trigonal Hf2ZrC2N [P3m1, trigonal] / r2SCAN (remark: without LO-TO splitting) / ω_max(Γ) 656 1/cm
zinc blende SnC / GW (G0W0@PBE) / calculated lowest direct band-gap energy E_dir 1.302 eV